formula, system, theory, remark, differential reaction energy per molecule between coverages of 0 and 0.9 nm⁻² [eV]
a-Al2O3 with an OH site density of 7.2 sites/nm², "inhibitor layer of N,N-dimethylaniline (bound by PhNMe2 → PhNMe2*), 1.11 nm² periodic slab model", rev-vdW-DF2//r²SCAN+rVV10, r2SCAN+rVV10 missed its lab check on layers' densities and losses; another form might fill its gaps; one patch of a glass that a learned potential made; the slab has a lower form; this layer may not form, -1.26